At the LAK with a full core hole on r2SCAN geometries level, an O atom (of a hydroxyl; neighbours In at 2.17 Å (which has 6 O), In at 2.21 Å (5 O), In at 2.38 Å (6 O); H at 0.971 Å; 0.97 Å from the defect) at interstitial H (charge +1; as a hydroxyl; nearest metals In at 2.7 Å, In at 2.7 Å, In at 2.7 Å, In at 3.2 Å and In at 3.8 Å) in In₂O₃ in the amorphous state (remark: such values missed their lab check; a learned potential made the glass; the structure isn't a minimum in HSE06) shows a shift in the O K-edge absorption threshold with respect to the same atom without the defect of 2.44 eV and an O K-edge absorption centroid shift relative to the same atom without the defect of 0.99 eV. According to r2SCAN with half a core hole, an O atom (of a hydroxyl; neighbours Ga at 1.89 Å (which has 4 O), In at 2.23 Å (6 O); H at 0.975 Å; 0.98 Å from the defect) at interstitial H (charge +1; as a hydroxyl; nearest metals Ga at 2.5 Å, In at 2.7 Å, In at 3.0 Å, Zn at 3.0 Å and Ga at 3.1 Å) in In-Ga-Zn oxide (amorphous, 1:2:1 metal atomic ratio) (remark: such values missed their lab check; a learned potential made the glass) has a shift in the O K-edge absorption threshold with respect to the same atom without the defect of 2.40 eV and an O K-edge absorption centroid shift relative to the same atom without the defect of 1.45 eV. According to r2SCAN with half a core hole, an O atom (neighbours Ga at 1.77 Å (which has 4 O), Zn at 1.89 Å (3 O), Zn at 1.97 Å (4 O); 2.94 Å from the defect) at an O vacancy (charge +2; the missing O was bonded to 3 Ga; nearest metals Ga at 2.3 Å, Ga at 2.3 Å, Ga at 2.9 Å, Zn at 3.0 Å and Ga at 3.0 Å) in amorphous In-Ga-Zn oxide (In:Ga:Zn = 1:4:1) (remark: such values missed their lab check; a learned potential made the glass; includes a lasting rearrangement of the glass) has a shift in the O K-edge absorption threshold with respect to the same atom without the defect of -0.23 eV and an O K-edge absorption centroid shift relative to the same atom without the defect of 0.23 eV. At the LAK with a full core hole on r2SCAN geometries level, an O atom (neighbours Zn at 1.88 Å (which has 3 O), In at 2.12 Å (5 O), In at 2.19 Å (5 O); 2.44 Å from the defect) at an O vacancy (charge +2; the missing O was bonded to 1 In and 3 Zn; nearest metals In at 2.1 Å, Zn at 2.3 Å, Zn at 2.5 Å, Zn at 2.8 Å and Ga at 3.4 Å) in In-Ga-Zn oxide (amorphous, 1:1:2 metal atomic ratio) (remark: such values missed their lab check; a learned potential made the glass) shows a shift in the O K-edge absorption threshold with respect to the same atom without the defect of -1.00 eV and an O K-edge absorption centroid shift relative to the same atom without the defect of -0.02 eV. According to r2SCAN with half a core hole, an O atom (neighbours Ga at 1.88 Å (which has 4 O), Zn at 1.97 Å (4 O), Zn at 2.01 Å (3 O), Zn at 2.03 Å (4 O); 3.19 Å from the defect) at an O vacancy (charge +2; the missing O was bonded to 2 Ga and 1 Zn; nearest metals Zn at 2.3 Å, Ga at 2.9 Å, Ga at 2.9 Å, Zn at 3.0 Å and Zn at 3.2 Å) in Ga-Zn-O in the amorphous phase (Ga:Zn at. ratio 1:5) (remark: such values missed their lab check; a learned potential made the glass; includes a lasting rearrangement of the glass) has a shift in the O K-edge absorption threshold with respect to the same atom without the defect of 0.36 eV and an O K-edge absorption centroid shift relative to the same atom without the defect of 0.32 eV. According to LAK with a full core hole on r2SCAN geometries, an O atom (of a hydroxyl; neighbours Zn at 1.91 Å (which has 4 O), Zn at 1.96 Å (4 O); H at 0.984 Å; 0.98 Å from the defect) at interstitial H (charge +1; as a hydroxyl; nearest metals Zn at 2.3 Å, Zn at 2.4 Å, Ga at 2.5 Å, Zn at 2.8 Å and Zn at 3.0 Å) in amorphous Ga-Zn oxide (Ga:Zn = 1:2) (remark: such values missed their lab check; a learned potential made the glass) has a shift in the O K-edge absorption threshold with respect to the same atom without the defect of 1.67 eV and an O K-edge absorption centroid shift relative to the same atom without the defect of 1.12 eV. At the LAK with a full core hole on r2SCAN geometries level, an O atom (neighbours Ga at 1.91 Å (which has 4 O), Zn at 1.92 Å (4 O), Zn at 1.98 Å (4 O), Zn at 2.17 Å (4 O); 3.84 Å from the defect) at an O vacancy (charge 0; the missing O was bonded to 2 Ga and 1 Zn; nearest metals Ga at 1.5 Å, Ga at 1.7 Å, Ga at 3.5 Å, Ga at 3.6 Å and Zn at 3.6 Å) in Ga-Zn-O in the amorphous phase (Ga:Zn at. ratio 1:1) (remark: such values missed their lab check; a learned potential made the glass; includes a lasting rearrangement of the glass) shows a shift in the O K-edge absorption threshold with respect to the same atom without the defect of 0.55 eV and an O K-edge absorption centroid shift relative to the same atom without the defect of -0.01 eV. At the LAK with a full core hole on r2SCAN geometries level, an O atom (neighbours In at 2.03 Å (which has 5 O), In at 2.13 Å (5 O), In at 2.20 Å (6 O); 2.76 Å from the defect) at an O vacancy (charge +2; the missing O was bonded to 1 In and 1 Ga; nearest metals In at 2.3 Å, Zn at 2.9 Å, Ga at 3.1 Å, In at 3.2 Å and In at 3.3 Å) in amorphous InGaZnO4 (cooled at 3 K/ps) (remark: such values missed their lab check; a learned potential made the glass; includes a lasting rearrangement of the glass) shows a shift in the O K-edge absorption threshold with respect to the same atom without the defect of -1.60 eV and an O K-edge absorption centroid shift relative to the same atom without the defect of -0.15 eV. At the r2SCAN with a full core hole level, an O atom (neighbours In at 2.10 Å (which has 5 O), In at 2.12 Å (5 O), In at 2.30 Å (6 O), In at 2.31 Å (5 O); 2.43 Å from the defect) at an O vacancy (charge 0; the missing O was bonded to 4 In; nearest metals In at 1.9 Å, In at 2.3 Å, In at 2.5 Å, In at 2.7 Å and Zn at 3.1 Å) in In-Zn-O in the amorphous phase (In:Zn at. ratio 5:1) (remark: such values missed their lab check; a learned potential made the glass; it may ionize in a larger cell) shows a shift in the O K-edge absorption threshold with respect to the same atom without the defect of -0.25 eV and an O K-edge absorption centroid shift relative to the same atom without the defect of -0.35 eV. According to r2SCAN with a full core hole, an O atom (neighbours Zn at 1.92 Å (which has 4 O), In at 2.05 Å (5 O), In at 2.12 Å (5 O); 2.5 Å from the defect) at an O vacancy (charge +2; the missing O was bonded to 3 In and 1 Zn; nearest metals In at 2.3 Å, In at 2.5 Å, In at 2.6 Å, In at 2.8 Å and Zn at 2.9 Å) in In-Zn-O in the amorphous phase (In:Zn at. ratio 2:1) (remark: such values missed their lab check; a learned potential made the glass; includes a lasting rearrangement of the glass) has a shift in the O K-edge absorption threshold with respect to the same atom without the defect of -0.30 eV and an O K-edge absorption centroid shift relative to the same atom without the defect of 0.05 eV. At the r2SCAN with half a core hole level, an O atom (of a hydroxyl; neighbours Ga at 2.10 Å (which has 6 O), In at 2.29 Å (6 O), Zn at 2.32 Å (5 O); H at 0.989 Å; 0.99 Å from the defect) at interstitial H (charge +1; as a hydroxyl; nearest metals Ga at 2.5 Å, Zn at 2.6 Å, Zn at 2.8 Å, In at 2.9 Å and In at 2.9 Å) in In-Ga-Zn oxide (amorphous, 2:3:1 metal atomic ratio) (remark: such values missed their lab check; a learned potential made the glass) shows a shift in the O K-edge absorption threshold with respect to the same atom without the defect of 2.01 eV and an O K-edge absorption centroid shift relative to the same atom without the defect of 0.97 eV. At the r2SCAN with a full core hole level, an O atom (of a hydroxyl; neighbours Ga at 1.95 Å (which has 4 O), Ga at 1.99 Å (5 O); H at 0.977 Å; 0.98 Å from the defect) at interstitial H (charge +1; as a hydroxyl; nearest metals Ga at 2.5 Å, Ga at 2.5 Å, Zn at 2.6 Å, Zn at 2.9 Å and Ga at 3.1 Å) in Ga-Zn-O in the amorphous phase (Ga:Zn at. ratio 5:1) (remark: such values missed their lab check; a learned potential made the glass) shows a shift in the O K-edge absorption threshold with respect to the same atom without the defect of 1.56 eV and an O K-edge absorption centroid shift relative to the same atom without the defect of 0.90 eV.